First-principles data

Ga7AlAs8 (space group F-43m), W on Al's site, an ordered alloy | DFT-HSE06 | d_NN(W–As) at q = 0 2.44 Å | off-centre displacement of the W atom at charge 0 0.01 Å | d_NN(W–As) at q = -1 2.42 Å | off-centre displacement of the W atom at charge -1 0.02 Å